First-principles data

NaLiBa2H6 [Fm-3m] by r²SCAN -> nearest-neighbour Li–H distance 1.96 Å, nearest-neighbour Na–H distance 2.15 Å, nearest-neighbour Ba–H distance 2.91 Å
rhombohedral Rb$_2$K$_2$CdAs$_2$ [R$\bar{3}$m] by r²SCAN+rVV10 -> nearest-neighbour Cd–As distance 2.47 Å, nearest-neighbour Rb–As distance 3.46 Å, nearest-neighbour K–As distance 3.48 Å
monoclinic La$_3$PtIn [C2/m] by r²SCAN -> nearest-neighbour La–Pt distance 2.84 Å, nearest-neighbour spacing d(In–In) 3.03 Å
Ag5Zn7 [C2/m] by r²SCAN -> nearest-neighbour Ag–Zn distance 2.69 Å, nearest-neighbour spacing d(Zn–Zn) 2.72 Å
La2Pd4CuP3 [P-4m2] by r²SCAN -> nearest-neighbour Pd–P distance 2.39 Å, nearest-neighbour Pd–Cu distance 2.44 Å, nearest-neighbour La–P distance 3.22 Å
monoclinic La$_3$Ni$_2$In$_4$ [C2/m] by r²SCAN -> nearest-neighbour Ni–In distance 2.69 Å, nearest-neighbour La–Ni distance 3.03 Å, nearest-neighbour La–In distance 3.15 Å
monoclinic C$_{10}$H$_9$F$_3$N$_2$O [P2$_1$] by r²SCAN+rVV10 -> nearest-neighbour H–O distance 0.99 Å, nearest-neighbour H–N distance 1.02 Å, nearest-neighbour C–H distance 1.08 Å, nearest-neighbour C–N distance 1.29 Å, nearest-neighbour C–F distance 1.34 Å, nearest-neighbour spacing d(C–C) 1.39 Å
BaGa2Al2 [I4/mmm] by r²SCAN -> nearest-neighbour spacing d(Ga–Ga) 2.65 Å, nearest-neighbour Ga–Al distance 2.68 Å, nearest-neighbour Ba–Ga distance 3.45 Å
orthorhombic Ca$_7$RhN$_6$ [Ibam] by r²SCAN -> nearest-neighbour Rh–N distance 1.99 Å, nearest-neighbour Ca–N distance 2.33 Å
hexagonal YbCuBi [P6$_3$mc] by r²SCAN -> nearest-neighbour Cu–Bi distance 2.75 Å, nearest-neighbour Yb–Cu distance 2.98 Å
tetragonal Sr$_2$MgAg$_3$Zn$_4$ [P$\bar{4}$m2] by r²SCAN -> nearest-neighbour Ag–Zn distance 2.64 Å, nearest-neighbour Mg–Zn distance 2.75 Å, nearest-neighbour Sr–Ag distance 3.34 Å
orthorhombic RbLuF$_4$ [Cmcm] by r²SCAN -> nearest-neighbour Lu–F distance 2.09 Å, nearest-neighbour Rb–F distance 2.86 Å